Computed values

* atomic N adsorbed on AlN(10-10), with one F on each top Al and one H on each top N, coverage 1.08 per nm²: r²SCAN+rVV10 (remark: a bond of the surface opens) shortest bond from adsorbate N to surface Al 1.92 Å, minimum N_ads–N_surf bond length 1.39 Å
* atomic N adsorbed on Al/Co-terminated CoAl(110) precovered with 14.3 Al per nm², surface cell area 0.91 nm²: rev-vdW-DF2 (remark: the surface itself rearranges) shortest N–Al bond length between adsorbate and surface 1.84 Å
* CH$_3$CH$_2$CH$_2$N(CH$_3$)CH$_3$(ads) on Ni$_2$Al$_3$(10$\bar{1}$1) with Al termination: rev-vdW-DF2 shortest N–Al bond length between adsorbate and surface 2.22 Å, C-C bond length of the adsorbed species 1.53 Å, longest C–N bond in the adsorbed species 1.50 Å